Simulation summary

Mg₇B [P-3m1] / DFT-r2SCAN / volume 20 Å3/atom
RuHgCu₂Se₄ [P2₁] / r2SCAN+rVV10 / volume 20 Å3/atom
SnTiO₄ [Cmmm] / DFT-r2SCAN / volume 11 Å3/atom
VNiO₃ [Cc] / r2SCAN+U / volume 10 Å3/atom